First-principles data

| Compound | Case | Functional | Remark | Result |
|---|---|---|---|---|
| reaction Ti(N(CH3)2)2Cl2* → Ti(CH3NCH2)(N(CH3)2)Cl2* + H* on Al-terminated Al3Ti(110) | - | rev-vdW-DF2 | this method puts whole depositions too far uphill | reaction energy (each species adsorbed separately) 0.49 eV |
| amorphous Si3N4 with 4.3 NH2 and 4.3 NH per 100 Å² of surface | reaction C2F3O2* + H2O → CF3COOH + OH* at a full inhibitor layer of CF3COOH (bound by CF3COOH + NH2* → C2O2F3* + NH3; 3.4 per nm²), 1.16 nm² cell | r2SCAN+rVV10 | this method missed its lab check on layers' densities and losses; its edge-sharing tetrahedra may be unusually reactive; one patch of a glass that a learned potential made; the slab has a lower form | reaction energy (from the separated reactants to the adsorbed products) -0.81 eV; reaction energy (from the separated reactants to the separated products) 0.01 eV; desorption energy of the gaseous product 0.82 eV |
| amorphous SiO2 with 4.1 OH per nm² | reaction O-H* + Hf(NMe2)4 → O-Hf(NMe2)3* + HNMe2 (Hf(NMe2)4 = tetrakis(dimethylamido)hafnium) at a full inhibitor layer of butyltrihydroxysilane (bound by Si(nBu)(OH)3 + H* → SiC4H11O2* + H2O; 2.8 per nm²), 1.45 nm² cell | HSE06-D3(BJ)//r2SCAN+rVV10 | not checked against measurements; one patch of a glass that a learned potential made; the separated products may be too high; the slab has a lower form | reaction energy (from the separated reactants to the separated products) -0.99 eV |
| the reaction C2H5* → C2H4* + H* on Ir(211) | - | r2SCAN+rVV10//rev-vdW-DF2 | not checked against measurements | reaction energy (each species adsorbed separately) -0.77 eV |
| Ru(acac)2* + O* → Ru(CH3C(O)CHC(CH2)O)(acac)* + OH* on Ru(10-11) | acac: acetylacetonate | rev-vdW-DF2 | this method puts whole depositions too far uphill | reaction energy (each species adsorbed separately) -0.13 eV |
| AlH2Br* → AlH2* + Br* on Mo(110) | - | optB88-vdW//rev-vdW-DF2 | this method puts whole depositions too far uphill | reaction energy (each species adsorbed separately) -0.39 eV |
| amorphous SiO2 with one OH group to six Si (modelled as Si36O75H6) | reaction Si-OH + NH3 → Si-NH2 + H2O of one molecule with one Si-OH bond, at one 1.61 Å bond picked for a low transition state, with the attacked Si bonded to 4 O, and the leaving O to 1 H and 1 Si at an angle of 131° to the bond | r2SCAN on r2SCAN+rVV10 geometries | the same calculation in r2SCAN+rVV10 missed its lab check on reaction energies; the glass is a bond-switching model | reaction energy (from the free gas and the empty glass, with the by-product removed to the gas, negative if favourable) 0.70 eV |
| dissociation of adsorbed SiH2Cl into SiH2* and Cl* on Si-terminated NbSi2(10-12) | - | rev-vdW-DF2 | not checked against measurements | reaction energy (each species adsorbed separately) -0.53 eV |
| CH4* → CH3* + H* on Cu(111) | - | rev-vdW-DF2 | not checked against measurements | reaction energy (each species adsorbed separately) 0.74 eV |
| CH3CHC(O)CHCHC* → CH2CHC(O)CHCHC* + H* on Rh(211) | - | RPBE//rev-vdW-DF2 | not checked against measurements | reaction energy (each species adsorbed separately) -0.13 eV |
| dissociation of adsorbed Al(CH3CH(CH2)CH3)3I into adsorbed Al(CH3CH(CH2)CH3)3 and I on Al-terminated Al3Ta(110) | - | optB88-vdW//rev-vdW-DF2 | this method puts whole depositions too far uphill | reaction energy (each species adsorbed separately) 0.05 eV |
| (2×1) phase of H-covered Si(001) | reaction SiH2(g) + H* → SiH3* (insertion in a surface bond) at a surface Ge atom next to Si, 2.36 nm² cell | ωB97M-V//r2SCAN+rVV10 | not checked against measurements; a structure isn't fully relaxed | reaction energy (from the separated reactants to the product) -2.83 eV |
| the reaction CH3OH* → CH3O* + H* on Mo/N-terminated β-Mo2N(001) | - | rev-vdW-DF2 | not checked against measurements | reaction energy (each species adsorbed separately) -0.71 eV |
| a-Al2O3 with a surface OH coverage of 7.2 per nm² | reaction C2H5S* + H2 → EtSH + H* at a full inhibitor layer of ethanethiol (bound by EtSH + OH* → C2H5S* + H2O; 4.5 per nm²), 1.11 nm² cell | HSE06-D3(BJ)//r2SCAN+rVV10 | r2SCAN+rVV10 missed its lab check on layers' densities and losses; one patch of a glass that a learned potential made; the slab has a lower form | reaction energy (from the separated reactants to the adsorbed products) 0.57 eV; reaction energy (from the separated reactants to the separated products) 1.39 eV; desorption energy of the gaseous product 0.82 eV |
| low-k organosilicate glass (SiCOH) with a 2:3 CH3:Si ratio (Si27C18O45H54 supercell) | reaction Si-CH3 + H2S → Si-SH + CH4 of one molecule with one Si-CH3 bond, at one 1.84 Å bond picked as typical, with the attacked Si bonded to 3 O and 1 C, and the leaving C to 3 H and 1 Si at angles of 111°, 111° and 111° to the bond | r2SCAN on r2SCAN+rVV10 geometries | the same calculation in r2SCAN+rVV10 missed its lab check on reaction energies; the glass is a bond-switching model | reaction energy (from the free gas and the empty glass, with the by-product removed to the gas, negative if favourable) -0.62 eV |
| dissociation of adsorbed CH3CCHC into adsorbed CH2CCHC and H on the Al/Ir-terminated IrAl(110) surface | - | RPBE//rev-vdW-DF2 | not checked against measurements | reaction energy (each species adsorbed separately) 0.20 eV |